First-principles data

- Si–N bond cleavage by F⁻ in the silicon nitride cluster model Si(NH2)2(OH)-NHSiH3 in aqueous solution, associative pathway, 4 additional explicit waters, etchant concentration 1 mol/L: ωB97M-V/C-PCM//B3LYP-D4 (remark: this method missed its lab check; in ωB97M-V/SMD it lies below a neighboring minimum, so is no barrier from that side) relative Gibbs energy of TS3 (Si-N scission and H transfer, 25 °C, separated reactants = 0) 56.1 kJ mol⁻¹
- cleavage of the Si–N bond by aqueous OH⁻ in the SiF3-N(CH3)SiH3 cluster model of SiCN, associative pathway, 3 additional explicit waters, etchant concentration 1 mol/L: ωB97M-V/C-PCM//B3LYP-D4 (remark: this method missed its lab check; in ωB97M-V/SMD it lies below a neighboring minimum, so is no barrier from that side) G_rel of the 3rd TS (H transfer, T = 25 °C, zero at separated reactants) -28.2 kJ mol⁻¹, G_rel of the 4th TS (Si–N bond-breaking step, 25 °C, separated reactants as reference) -47.3 kJ mol⁻¹
- aqueous cleavage of the Ge-H bond of GeH3-H by OH⁻ with N(CH3)4⁺, with 3 extra water molecules treated explicitly, 1 mol L⁻¹ preassembled etchant, via an associative pathway: PBE0-D3(BJ)/SMD//B3LYP-D4 (remark: this method missed its lab check; a structure keeps a stray imaginary mode) G_rel of the 3rd TS (H transfer, T = 25 °C, zero at separated reactants) 103.4 kJ mol⁻¹
- the aqueous cleavage of the Sc-O bond of Sc(OH)F(H2O)-OSc(OH)2(H2O) (a cluster model of Sc2O3) by HF2⁻, 3 further explicit waters, etchant at 1 mol/L, a path on which the metal first binds the new group: ωB97M-V/SMD//B3LYP-D4 (remark: this method missed its lab check; in ωB97M-V/SMD it lies below a neighboring minimum, so is no barrier from that side; includes the metal's uptake of water; the metal may hold too few waters; forms with a further bridge, which can be much lower, were left out) Gibbs free energy of TS3 (2 H transfers) relative to the separated reactants at 25 °C -110.5 kJ mol⁻¹
- aqueous cleavage of the B-O bond of B(OH)F-OSi(OH)3 (a cluster model of borosilicate glass) by HF with H3PO4, with 3 extra water molecules treated explicitly, 1 mol L⁻¹ preassembled etchant, via an associative pathway: PBE0-D3(BJ)/SMD//B3LYP-D4 (remark: this method missed its lab check; no saddle was found, so a constrained structure stands in for it) Gibbs energy ΔG at 25 °C of the third TS referenced to the separated reactants (B–O bond rupture accompanied by 2 hydrogen transfers) 25.8 kJ mol⁻¹
- aqueous OH⁻ attack on the Si-H bond of Si(SiH3)2(OH)-H, a cluster model of silicon, in the presence of N(CH3)4⁺, with 3 extra water molecules treated explicitly, 1 mol L⁻¹ preassembled etchant, via an associative pathway: ωB97M-V/SMD//B3LYP-D4 (remark: this method missed its lab check; in ωB97M-V/SMD it lies below a neighboring minimum, so is no barrier from that side) G_rel of the 3rd TS (H transfer, T = 25 °C, zero at separated reactants) 12.2 kJ mol⁻¹
- attack by H2O2, with retention of its O–O bond, that ruptures the Sn–O bond of a Sn(OH)3-OSn(OH)3 cluster representing SnO2 in aqueous medium, 3 additional explicit water molecules, 1 M etchant, pathway in which the metal first binds the incoming group: PBE0-D3(BJ)/SMD//B3LYP-D4 (remark: this method missed its lab check; includes the metal's uptake of water; the metal may hold too few waters; forms with a further bridge, which can be much lower, were left out) TS3 free energy vs. free reactants (Sn-O bond rupture, 25 °C) -26.0 kJ mol⁻¹, Gibbs free energy of the product complex relative to the separated reactants at 25 °C -39.0 kJ mol⁻¹
- the aqueous cleavage of the Si-N bond of Si(NHSiH3)2(OH)-NHSiH3 (a cluster model of silicon nitride) by H3PO4 with H3O⁺, 3 further explicit waters, etchant at 1 mol/L, its parts already together, associative path: ωB97M-V/C-PCM//B3LYP-D4 (remark: this method missed its lab check) TS3 free energy vs. free reactants (Si-N bond rupture, 25 °C) 12.9 kJ mol⁻¹, Gibbs free energy of the product complex relative to the separated reactants at 25 °C -26.9 kJ mol⁻¹
- cleavage of the Si–O bond by aqueous HF2⁻ in the Si(OSiH3)F2-OSiH3 cluster model of SiO2, associative pathway, 6 additional explicit waters, etchant concentration 1 mol/L: r2SCAN-D4/SMD//B3LYP-D4 (remark: this method missed its lab check; in ωB97M-V/SMD it lies below a neighboring minimum, so is no barrier from that side) G_rel of the 3rd TS (H transfer, T = 25 °C, zero at separated reactants) -7.7 kJ mol⁻¹
- hydrolytic cleavage of the silicon–carbon bond in Si(OH)3-CH2Si(OH)3 (a molecular model for SiC or SiCO) by H3O⁺ in aqueous acid, 3 additional explicit water molecules, 1 M etchant, dissociative pathway: ωB97M-V/SMD//B3LYP-D4 (remark: this method missed its lab check; no saddle was found, so a constrained structure stands in for it; probably too high, as the hydronium must stay beside the bond) ΔG(25 °C) for separated reactants → TS3 (H transfer accompanying Si–O formation) 155.3 kJ mol⁻¹
- aqueous cleavage of the B-O bond of B(OH)F-OSi(OH)3 (a cluster model of borosilicate glass) by HF with HCl, with 3 extra water molecules treated explicitly, 1 mol L⁻¹ preassembled etchant, via an associative pathway: ωB97M-V/C-PCM//B3LYP-D4 (remark: this method missed its lab check; no saddle was found, so a constrained structure stands in for it) relative Gibbs energy of TS3 (B-O scission and H transfer, 25 °C, separated reactants = 0) 18.1 kJ mol⁻¹
- the aqueous cleavage of the Si-O bond of Si(OH)2-O in the ring Si(OH)2O(SiH2O)4 (a cluster model of SiO2) by H3PO4 with H3O⁺, 3 further explicit waters, etchant at 1 mol/L, its parts already together, associative path: ωB97M-V/C-PCM//B3LYP-D4 (remark: this method missed its lab check; in ωB97M-V/SMD it lies below a neighboring minimum, so is no barrier from that side; the vibrations don't confirm a saddle) TS3 free energy vs. free reactants (Si-O bond rupture, 25 °C) 66.8 kJ mol⁻¹